DFT results

1. reaction Ir(Cp)* + O* → Ir* + cyclo[CH(O)CHCHCHCH]* on Ir(111): harmonic transition-state theory on optB88-vdW//rev-vdW-DF2 (remark: the same calculation in rev-vdW-DF2 missed its lab check on barriers; the saddle is only one stage's, and another may be higher; a much lower path may exist; DFT didn't follow the whole path) common logarithm of the rate constant of the forward reaction in s⁻¹ per site, at 200 °C and unit coverages -14.9, common logarithm of the rate constant of the forward reaction in s⁻¹ per site, at 300 °C and unit coverages -10.4, common logarithm of the rate constant of the forward reaction in s⁻¹ per site, at 400 °C and unit coverages -7.3, log₁₀(k_−1/s⁻¹), reverse step, per site with θ = 1 for each reacting adsorbate, T = 300 °C 0.8
2. decomposition of surface-bound CH3CO to surface-bound CH2CO and hydrogen adatom on Ru(0001): harmonic transition-state theory on RPBE//rev-vdW-DF2 log10 kf(200 °C) in s⁻¹ 5.9, log10 kf(300 °C) in s⁻¹ 6.9, log10 kf(400 °C) in s⁻¹ 7.7, log₁₀(k_−1/s⁻¹), reverse step, per site with θ = 1 for each reacting adsorbate, T = 300 °C 7.6
3. decomposition of surface-bound SiSiSi to surface-bound Si2 and silicon adatom on Mo(110): harmonic transition-state theory on RPBE//rev-vdW-DF2 (remark: no saddle, as the path falls straight to the products) log10 kf(200 °C) in s⁻¹ 6.3, log10 kf(300 °C) in s⁻¹ 7.4, log10 kf(400 °C) in s⁻¹ 8.2, log₁₀(k_−1/s⁻¹), reverse step, per site with θ = 1 for each reacting adsorbate, T = 300 °C 6.1
4. the reaction SiBr2Cl* → SiBr2* + Cl* on Si-terminated C54-TiSi2(111): harmonic transition-state theory on RPBE//rev-vdW-DF2 log10 kf(200 °C) in s⁻¹ 11.2, log10 kf(300 °C) in s⁻¹ 11.4, log10 kf(400 °C) in s⁻¹ 11.6, log₁₀(k_−1/s⁻¹), reverse step, per site with θ = 1 for each reacting adsorbate, T = 300 °C 11.7
5. reaction Ta((CH3)3CNH)(NH)* + H* → Ta(NH)* + (CH3)3CNH2* on N-terminated ε-TaN(10-11): harmonic transition-state theory on optB88-vdW//rev-vdW-DF2 (remark: the same calculation in rev-vdW-DF2 missed its lab check on barriers; the saddle is only one stage's, and another may be higher; DFT didn't follow the whole path) common logarithm of the rate constant of the forward reaction in s⁻¹ per site, at 200 °C and unit coverages -18.2, common logarithm of the rate constant of the forward reaction in s⁻¹ per site, at 300 °C and unit coverages -12.5, common logarithm of the rate constant of the forward reaction in s⁻¹ per site, at 400 °C and unit coverages -8.6, log₁₀(k_−1/s⁻¹), reverse step, per site with θ = 1 for each reacting adsorbate, T = 300 °C -1.7
6. the reaction Al(iPr-amd)I2* → AlI2* + iPr-amd* on Al/Co-terminated CoAl(110), iPr-amd: N,N'-diisopropylacetamidinate: harmonic transition-state theory on RPBE//rev-vdW-DF2 (remark: an adsorbate has partly split; only an estimate, as no saddle converged; further bonds break past the saddle) log10 kf(200 °C) in s⁻¹ -30.4, log10 kf(300 °C) in s⁻¹ -23.2, log10 kf(400 °C) in s⁻¹ -18.1
7. reaction Rh(cod)* + O* → Rh* + cyclo[CH(O)CH2CH2CHCHCH2CH2CH]* on Rh(111), cod: 1,5-cyclooctadiene: harmonic transition-state theory on r²SCAN+rVV10//rev-vdW-DF2 (remark: the same calculation in rev-vdW-DF2 missed its lab check on barriers; a much lower path may exist; only an estimate, as no saddle converged; the slab's lower magnetic state isn't used) common logarithm of the rate constant of the forward reaction in s⁻¹ per site, at 200 °C and unit coverages -14.7, common logarithm of the rate constant of the forward reaction in s⁻¹ per site, at 300 °C and unit coverages -10.1, common logarithm of the rate constant of the forward reaction in s⁻¹ per site, at 400 °C and unit coverages -6.9, log₁₀(k_−1/s⁻¹), reverse step, per site with θ = 1 for each reacting adsorbate, T = 300 °C 3.5
8. decomposition of surface-bound CO2 to surface-bound CO and oxygen adatom on Co(0001): harmonic transition-state theory on r²SCAN+rVV10//rev-vdW-DF2 (remark: the same calculation in rev-vdW-DF2 missed its lab check on barriers) log10 kf(200 °C) in s⁻¹ 10.8, log10 kf(300 °C) in s⁻¹ 10.8, log10 kf(400 °C) in s⁻¹ 10.8, log₁₀(k_−1/s⁻¹), reverse step, per site with θ = 1 for each reacting adsorbate, T = 300 °C 2.8, log10 of the reaction probability per incident gas molecule at 300 °C -1.2